- tetragonal GaNO4(100) (#82), 4.5 Å film: DFT-PBE (remark: doubtful: it includes the strain energy of another functional's geometry) surface energy -0.46 J/m²